Simulation summary

Task: estimate the HSE06 ΔSCF on r2SCAN geometries result for an O atom (of a hydroxyl; neighbours In at 2.14 Å (which has 5 O), In at 2.16 Å (5 O), Zn at 2.26 Å (5 O); H at 0.984 Å; 0.98 Å from the defect) at interstitial H (charge +1; as a hydroxyl; nearest metals In at 2.6 Å, Zn at 2.6 Å, Ga at 2.7 Å, In at 2.8 Å and Zn at 2.8 Å) in InGaZnO$_4$ in a low-density amorphous state at 5.24 g/cm³ (remark: a learned potential made the glass; without the cell's charged background, about 0.2 eV higher per unit of positive charge).
Answer: core-level O 1s binding-energy shift (relative to its element's mean in the defect-free film) 1.73 eV

Task: estimate the r2SCAN result for Co on Ta's site in TaSi2 [P6222] (remark: not checked against measurements; it's magnetic in only some functionals).
Answer: formation energy relative to that of Co's most stable site (extreme Ta-rich limit, where a native defect costs no energy) 3.27 eV, formation energy relative to that of Co's most stable site (extreme Si-rich limit, where a native defect costs no energy) 0.00 eV and formation energy relative to that of Co's most stable site (chemical potentials midway between their two extremes) 0.15 eV

Task: estimate the rev-vdW-DF2 result for CH$_3$NCH(a) → CH$_3$N(a) + CH(a), RhAl(110), Al/Rh termination (remark: this method missed its lab check).
Answer: activation barrier from the adsorbed reactant 1.52 eV

Task: estimate the LAK on r2SCAN geometries result for an In atom (with a share of the trapped electrons; neighbours O at 2.07, 2.15 and 2.42 Å; nearest metal Zn at 2.80 Å; 2.72 Å from the defect) at interstitial H (charge -1; as a hydroxyl; nearest metals Zn at 2.5 Å, Zn at 2.6 Å, In at 2.7 Å, In at 2.8 Å and Zn at 2.9 Å) in a-In–Ga–Zn–O with cation ratio In:Ga:Zn = 1:1:4 (remark: such values missed their lab check, which had only other elements; a learned potential made the glass; it may ionize in a larger cell; metals trap two of the electrons, and in HSE06 such forms are almost never as stable as charge +1).
Answer: quadrupole coupling C_Q of ¹¹⁵In -441 MHz and field-gradient asymmetry η 0.55

Task: estimate the ωB97M-V/SMD//B3LYP-D4 result for the aqueous cleavage of the Zn-O bond of Zn(OH)(H2O)2-OGa(OH)2(H2O) (a cluster model of an oxide of In, Ga, Zn or Sn, such as IGZO or ITO) by HF (3 further explicit waters, etchant at 1 mol/L, a path on which the metal first binds the new group) (remark: this method missed its lab check; the metal has fewer neighbors than in many solids, so may react far more easily than its film; the metal may hold too few waters; ωB97M-V's barriers on metals are below measured ones; forms with a further bridge, which can be much lower, were left out).
Answer: Gibbs energy barrier at 25 °C (largest rise from the reactants or any minimum reached first) 23.4 kJ/mol and log10 of the Eyring rate per bond in s⁻¹ (25 °C, 1 mol/L of etchant) 8.7

Task: estimate the r2SCAN result for wurtzite Al0.67Sc0.33N with Ca on 12.5% of the cation sites and compensating vacancies on 4.17% of the N sites (stress-free, one quasi-random Al26Sc16Ca6N46 cell, lowest unconstrained path found for polarization reversal in 48 formula units) (remark: not checked against measurements).
Answer: switching barrier 38.0 meV per formula unit

Task: estimate the B2GP-PLYP-D3(BJ)//ωB97X-D3(BJ) result for the gas-phase dissociation EtOH → OEt + H (parent molecule: ethanol) (remark: not checked against measurements; a structure keeps a stray imaginary mode).
Answer: bond dissociation energy at 0 K 4.31 eV

Task: estimate the r2SCAN-D4//ωB97X-D3(BJ) result for gaseous IrCp(CO) (name: carbonyl(cyclopentadienyl)iridium) (remark: the singlet is spin-contaminated, so the true gap may differ much; a ground state's spin is unsure).
Answer: electronic energy of the singlet relative to the triplet 0.10 eV

Q: What does RPBE//rev-vdW-DF2 give for the reaction Ni(iPr-dad)2* → Ni(iPr-dad)* + iPr-dad* on Si-terminated NiSi2(111) (iPr-dad: 1,4-diisopropyl-1,4-diazabutadiene) (remark: this method puts whole depositions too far uphill)?
A: The reaction energy (each species adsorbed separately) is -2.38 eV.

Q: What does LAK on r2SCAN geometries give for an O atom (bonded to 2 In and 2 Zn at 2.01 to 2.13 Å) in a-In-Zn-O (cation ratio In:Zn = 1:3) (pristine structure from quench run 3) (remark: such values missed their lab check; a learned potential made the glass)?
A: The quadrupole coupling C_Q of ¹⁷O is 2.79 MHz.

Q: What does RPBE//r2SCAN+rVV10 give for the reaction H(surface) + HI(g) → I(surface) + H2(g) on Si(100)-(2×1):H (one H on each dimer atom) with 5.1 H per nm² replaced by I (1.18 nm² supercell) (remark: r2SCAN+rVV10 missed its lab check on metals)?
A: The mean reaction energy (from zero up to this coverage) is -0.54 eV and the mean reaction energy (from 3.4 per nm² up to this coverage) is -0.29 eV.

Q: What does PBEsol give for the 180° DW on (100) in tetragonal PbTiO$_3$ (at -1% biaxial strain perpendicular to the polar axis) (remark: not checked against measurements)?
A: The wall energy is 280.5 mJ/m², the barrier for the whole wall to move one step is 352.6 mJ/m² and the change in polarization across the wall is 224.8 μC/cm².

Task: estimate the r2SCAN+rVV10 result for initially bare Ru(0001), after adsorbing 1.3 N per nm² (0.76 nm² cell).
Answer: number of broken back bonds in the cell 0.0

Task: estimate the optB88-vdW//rev-vdW-DF2 result for TiCl$_2$* + H* → TiCl* + HCl* on the Si-terminated TiSi(210) surface (b < c < a) (remark: the same calculation in rev-vdW-DF2 missed its lab check; a stray imaginary mode, so a lower structure may lie near; no saddle was found on the path).
Answer: energy of the proposed path's top above the separately adsorbed reactants 2.59 eV

Q: What does HSE06 give for the H–vacancy complex ($\mathrm{H_{i}}$–$\mathrm{V_{Hf}}$) in ferroelectric orthorhombic hafnium oxide (global-minimum configuration found for each charge state) (remark: not checked against measurements)?
A: The relaxation volume (charge -1, Fermi level at the valence band top) is 4.8 Å³, the relaxation volume (charge -1, Fermi level at the conduction band bottom) is 3.4 Å³, the slope of the formation energy with tensile biaxial strain in the (001) plane (charge -1, Fermi level at the valence band top) is -5 meV/% and the slope of the formation energy with tensile strain under uniaxial stress along [100] (charge -1, Fermi level at the valence band top) is 63 meV/%.

Task: estimate the harmonic transition-state theory on r2SCAN+rVV10//rev-vdW-DF2 result for the reaction Mo(CH2CHCH2)Cp(CO)2* → Mo(CH2CHCH2)Cp(CO)* + CO* on Mo(110) precovered with 11.4 H per nm² (supercell area of 1.75 nm²) (remark: the same calculation in rev-vdW-DF2 missed its lab check on clean surfaces' barriers; an adsorbed state may be short-lived; no saddle, as the path falls straight to the products; may be too fast, as any rise to the separated fragments isn't counted).
Answer: log10 of the forward rate constant in s⁻¹ (200 °C) 11.1, log10 of the forward rate constant in s⁻¹ (300 °C) 11.6 and log10 of the forward rate constant in s⁻¹ (400 °C) 11.9

Q: What does HSE06 on r2SCAN geometries give for a Ga atom (bonded to 4 O; 3.34 Å from the defect) at an O vacancy holding two H (charge +2; as one H on metal and a hydroxyl; the missing O was bonded to 4 In; nearest metals In at 2.1 Å, In at 2.3 Å, In at 2.6 Å, In at 2.6 Å and In at 3.3 Å) in a-In–Ga–Zn–O with cation ratio In:Ga:Zn = 4:2:3 (remark: such values missed their lab check; a learned potential made the glass)?
A: The quadrupole coupling C_Q of ⁷¹Ga is 20.9 MHz.

Q: What does r2SCAN give for a Ga atom (bonded to 4 O at 1.83 to 1.85 Å) in a-In–Ga–Zn–O with cation ratio In:Ga:Zn = 1:1:2 (pristine structure from quench run 3) (remark: such values missed their lab check; a learned potential made the glass)?
A: The quadrupole coupling C_Q of ⁷¹Ga is 6.2 MHz and the field-gradient asymmetry η is 0.54.

Q: What does transition-state theory on rev-vdW-DF2//r2SCAN+rVV10 give for methoxo(methyl)bis(methylcyclopentadienyl)hafnium adsorbed on m-ZrO$_2$(-111) hydroxylated with 4.5 bridging OH nm⁻² (supercell area 1.33 nm², p$_{gas}$ = 10 Pa) (remark: not checked against measurements; includes a rearrangement of the surface)?
A: The log10 of the equilibrium fractional coverage by the intact molecule, ignoring reactions (250 °C) is -7.0.

Task: estimate the scalar-relativistic r2SCAN result for a single gas-phase pair of neutral C and Rh atoms (lowest electronic state found, unrestricted calculation).
Answer: expectation value of S² (0.15 Å apart) 3.75, expectation value of S² (0.2 Å apart) 0.76, expectation value of S² (0.25 Å apart) 0.75, expectation value of S² (0.3 Å apart) 0.76, expectation value of S² (0.35 Å apart) 0.76 and expectation value of S² (0.4 Å apart) 0.77

Q: What does RPBE on rev-vdW-DF2 geometries give for Ru single atom + V_S(top) + V_S(bottom), same column, in free-standing 1H-NbS$_2$ monolayer (remark: not checked against measurements; assumes that the spin changes freely)?
A: The barrier to pass through the sheet from where it lands is 2.11 eV.

Task: estimate the rev-vdW-DF2 on r2SCAN+rVV10 geometries result for one CO2 molecule in organosilicate glass (SiCOH) with CH2 as a quarter of its bridges (modelled as Si32C16O48H32) (at one cell's lowest site, centred 3.02 Å from the nearest atom of the undisturbed glass, closest contact O to H 2.64 Å) (remark: not checked against measurements; the glass is a bond-switching model).
Answer: solution energy (from the free gas, negative if bound) -0.38 eV

Q: What does r2SCAN give for substitutional Se on the O site (SeO) in corundum (alumina) (q = 0)?
A: The Bader charge of Al (mean over 4 atoms 2.2 Å from the defect's centre) is 2.47 e, the Bader charge of O (mean over 2 atoms 2.7 Å from the defect's centre) is -1.67 e, the Bader charge of O (mean over 6 atoms 2.8 Å from the defect's centre) is -1.67 e, the Bader charge of O (mean over 2 atoms 2.9 Å from the defect's centre) is -1.68 e, the Bader charge of O (one atom 3.0 Å from the defect's centre) is -1.68 e and the Bader charge of O (mean over 2 atoms 3.9 Å from the defect's centre) is -1.67 e.

Q: What does HSE06 on r2SCAN geometries give for an O atom (bonded to 2 In and 1 Zn at 1.99 to 2.07 Å) in a-In–Ga–Zn–O with cation ratio In:Ga:Zn = 3:1:2 (pristine structure from quench run 6) (remark: such values missed their lab check; a learned potential made the glass)?
A: The quadrupole coupling C_Q of ¹⁷O is -4.72 MHz.